Calculated properties

| compound | space group | case | theory | computed VBM–CBM gap [eV] |
|---|---|---|---|---|
| trigonal AlIn5N6(10-10) | P31m, No. 157 | 15.8 Å film | HSE06@PBE | 1.22 |